Computed values

At the ωB97X-D3(BJ) level, gaseous In(NH2)(NHtBu)2⁻ (doublet, anion of: amidobis(tert-butylamido)indium) shows a lowest Hirshfeld spin population on one tert-butylamido ligand of 0.10 and a highest Hirshfeld spin population on one tert-butylamido ligand of 0.13.